Computed values

Ga2O3 with an amorphous structure, O atom (bonded to 3 Ga at 1.83 to 1.95 Å), defect-free, melt-quenched sample 2
functional: r2SCAN
remark: such values missed their lab check; a learned potential made the glass
¹⁷O QCC (C_Q): 6.82 MHz
asymmetry parameter of the nuclear quadrupole interaction: 0.32

rutile-phase TiO2 with 1 substitutional Sn on the Ti sublattice per 8-formula-unit supercell, (001) film at +2% biaxial strain, space group P1, the ideal rutile cell's axes a ≤ b, single domain at 0 K and fixed strain
functional: PBEsol
remark: the same calculation in r2SCAN+rVV10 missed its lab check; functionals disagree on whether it's polar; the cell is polar, so this may be a frozen ferroelectric's response; r2SCAN+rVV10 missed a lab check of how strain shifts anatase's soft mode; undoped rutile TiO2 comes out much too soft
induced OOP polarization at 1 MV/cm (dielectrically softer sense): 17.57 μC/cm²
dielectric energy storage density under 1 MV/cm perpendicular to the film for the softer field sign: 6.64 J/cm³